Calculations on 2H-YCuO2 [P6_3/mmc, no. 194] with BEEF-vdW yield a D_calc of 4.83 g/cm^3.

With DFT (PBE), we obtain for IrTe [P6_3/mmc, no. 194] a D_calc of 12.82 g/cm^3, an E_compound − E_competing phases of 311 meV per atom, an E_coh per atom of 4.77 eV atom⁻¹ and a DOS at EF of 0.54 per eV per atom.

Calculations on rubidium hexafluorohafnate [P-3m1, no. 164] with DFT (r2SCAN) yield a D_calc of 4.99 g/cm^3, an E_compound − E_competing phases of -20 meV per atom and an E_coh per atom of 5.16 eV atom⁻¹.

Calculations on ordered Ba0.2Ca0.8Te [P6_3/mmc, no. 194] with r2SCAN+rVV10 yield a D_calc of 4.55 g/cm^3, an E_compound − E_competing phases of 29 meV per atom and an E_coh per atom of 4.30 eV atom⁻¹.

With r2SCAN+D4, we obtain for gallium niobate [C2/m, no. 12] a D_calc of 5.07 g/cm^3 and an E_compound − E_competing phases of 13 meV per atom.

With DFT (r2SCAN), we obtain for KIrGe [Cmcm, no. 63] a D_calc of 5.62 g/cm^3, an E_compound − E_competing phases of 12 meV per atom, an E_coh per atom of 4.31 eV atom⁻¹ and a DOS at EF of 0.21 per eV per atom.

With r2SCAN+rVV10, we obtain for titanium pyrophosphate [P2_1, no. 4] a D_calc of 2.87 g/cm^3, an E_compound − E_competing phases of 12 meV per atom and an E_coh per atom of 5.91 eV atom⁻¹. In experiments on TiP2O7 (cubic, Pa-3), the density is 3.106 g/cm³ (x-ray data).

With DFT (r2SCAN), we obtain for LiIrTe2 [P-3m1, no. 164] a D_calc of 8.55 g/cm^3, an E_compound − E_competing phases of 46 meV per atom and an E_coh per atom of 3.91 eV atom⁻¹.

Calculations on Th2CN [I4_1/amd, no. 141] with DFT (r2SCAN) yield a D_calc of 11.06 g/cm^3, an E_coh per atom of 7.17 eV atom⁻¹ and a DOS at EF of 0.332 per eV per atom.

Calculations on Ta2CdC [P6_3/mmc, no. 194] with r2SCAN+rVV10 yield a D_calc of 13.19 g/cm^3, an E_coh per atom of 6.84 eV atom⁻¹ and a DOS at EF of 0.247 per eV per atom.

With DFT (r2SCAN), we obtain for RhF2 [P2_1/c, no. 14] a D_calc of 5.94 g/cm^3 and an E_coh per atom of 3.79 eV atom⁻¹.

With DFT (r2SCAN), we obtain for barium magnesium fluoride [Cmc2_1, no. 36] a D_calc of 4.54 g/cm^3, an E_compound − E_competing phases of 4 meV per atom and an E_coh per atom of 5.23 eV atom⁻¹. In experiments on it, the density is 4.539 g/cm³ (orthorhombic, 293 K, X-ray density).